Calculated properties

rock-salt manganese mononitride was studied in r2SCAN, where its maximum magnetic moment on an individual atom equals 3.30 Bohr magnetons, its μ_0M_s equals 0.00 T, its abs((N_↑ − N_↓)/(N_↑ + N_↓)) at EF equals 0.00 % and its energetic preference for ferromagnetism over the lowest-lying alternative ordering equals -121.2 meV per magnetic atom. In experiments on MnN (θ, tetragonally distorted rocksalt, I4/mmm), the ordered moment is 3.3 μB (for Mn, 298 K, neutron powder diffraction).
Ti₂VN₃ in P2/c was studied in r2SCAN, where its maximum magnetic moment on an individual atom equals 1.35 Bohr magnetons, its μ_0M_s equals 0.00 T, its abs((N_↑ − N_↓)/(N_↑ + N_↓)) at EF equals 0.00 % and its energetic preference for ferromagnetism over the lowest-lying alternative ordering equals -193 meV per magnetic atom.
Within HSE06, CuMg₄V₂O₁₀ in C2 is found to have a maximum magnetic moment on an individual atom of 0.68 Bohr magnetons, a μ_0M_s of 0.00 T and an energetic preference for ferromagnetism over the lowest-lying alternative ordering of -71 meV per magnetic atom.
NbPdS₃ in Pmma was studied in r²SCAN+rVV10 (remark: the magnetic order is undecided), where its maximum magnetic moment on an individual atom equals 0.14 Bohr magnetons, its μ_0M_s equals 0.02 T, its abs((N_↑ − N_↓)/(N_↑ + N_↓)) at EF equals 33 % and its energetic preference for ferromagnetism over the lowest-lying alternative ordering equals 1 meV per magnetic atom.
SrCr3Ga5 in Pnma was studied in r2SCAN, where its maximum magnetic moment on an individual atom equals 3.44 Bohr magnetons, its μ_0M_s equals 0.00 T and its abs((N_↑ − N_↓)/(N_↑ + N_↓)) at EF equals 0.00 %.
InReS₃ in P-31m was studied in r²SCAN+rVV10, where its maximum magnetic moment on an individual atom equals 0.99 Bohr magnetons, its μ_0M_s equals 0.13 T, its abs((N_↑ − N_↓)/(N_↑ + N_↓)) at EF equals 63 % and its energetic preference for ferromagnetism over the lowest-lying alternative ordering equals 28 meV per magnetic atom.
FeIr₂Zn in Fm-3m was studied in r2SCAN, where its maximum magnetic moment on an individual atom equals 3.37 Bohr magnetons, its μ_0M_s equals 0.92 T, its abs((N_↑ − N_↓)/(N_↑ + N_↓)) at EF equals 51 % and its energetic preference for ferromagnetism over the lowest-lying alternative ordering equals 146 meV per magnetic atom.
CoInTeO₅ in P-1 was studied in r²SCAN+U+rVV10, where its maximum magnetic moment on an individual atom equals 2.61 Bohr magnetons, its μ_0M_s equals 0.00 T and its energetic preference for ferromagnetism over the lowest-lying alternative ordering equals -3 meV per magnetic atom.
Within r²SCAN+rVV10, Ag2Ta2Se5 in P21/c (remark: the magnetic order is undecided) is found to have a maximum magnetic moment on an individual atom of 0.39 Bohr magnetons, a μ_0M_s of 0.09 T, an abs((N_↑ − N_↓)/(N_↑ + N_↓)) at EF of 30 % and an energetic preference for ferromagnetism over the lowest-lying alternative ordering of 0.0 meV per magnetic atom.
Within r²SCAN+rVV10, MgCr₂ZrTe₅ in C2/m (remark: the magnetic order is undecided) is found to have a maximum magnetic moment on an individual atom of 3.78 Bohr magnetons, a μ_0M_s of 0.26 T, an abs((N_↑ − N_↓)/(N_↑ + N_↓)) at EF of 58 % and an energetic preference for ferromagnetism over the lowest-lying alternative ordering of -1 meV per magnetic atom.
Within r²SCAN+U+rVV10, Co₂Sb₂O₅ in Pbam is found to have a maximum magnetic moment on an individual atom of 2.50 Bohr magnetons, a μ_0M_s of 0.00 T and an energetic preference for ferromagnetism over the lowest-lying alternative ordering of -24 meV per magnetic atom.
Within r2SCAN, Eu₃Hf₃Sb₄ in C2/m (remark: the magnetic order is undecided) is found to have a maximum magnetic moment on an individual atom of 6.84 Bohr magnetons, a μ_0M_s of 0.28 T, an abs((N_↑ − N_↓)/(N_↑ + N_↓)) at EF of 32 % and an energetic preference for ferromagnetism over the lowest-lying alternative ordering of -1 meV per magnetic atom.